Calculated properties

Task: estimate the r²SCAN result for the (110) surface of ZrNb7 in P4/mmm.
Answer: surface energy 2.1 J m-2

Task: estimate the phonons alone in r2SCAN, at 300 K result for Li₃Pd₄Be₁₆Al in R3m, rhombohedral.
Answer: conduction-electron mean free path at 300 K calculated with r2SCAN plus any correction for spin-orbit interaction 12.0 nm and phonon-limited electrical resistivity at 300 K 26.13 μΩ cm